1. amino-functionalized (001) facet of monoclinic-phase HfO₂, carrying 3.8 NH₂ bridges and 3.8 OH bridges per nm², surface Hf atom (bonded to 5 O and N, and to O of the adsorbate; 1.3 Å below the adsorbate-free surface's top heavy atom) beside intact adsorbed H2O2, coverage 0.95 × 10¹⁴ cm⁻²: r²SCAN ΔSCF on r²SCAN+rVV10 geometries (remark: its lab check passed, but had no case like this; the surface is metastable, as it has a lower form; less sure for a transition metal in a compound) Hf 4f7/2 BE shift from the substrate signal -0.17 eV, initial-state term of ΔEB(Hf 4f7/2) relative to the substrate line -0.32 eV, Hf 4f7/2 XPS shift due to final-state effects, measured from the substrate's own peak 0.15 eV